r²SCAN+D4 predicts that the bismuth sulfide BiS2 in C2/m, monoclinic has a ΔEf of -0.36 eV/atom.
optB86b-vdW predicts that molybdomenite (PbSeO3) has a magnetic moment per atom of 0.00 μB per atom.
r²SCAN gives NdGaTe2 in P21/m a density ρ of 6.78 g cm⁻³ and an energy relative to competing phases of 40 meV/atom.
r²SCAN predicts that HfAl2Ge in I4/mmm has a ΔEf of -0.38 eV/atom.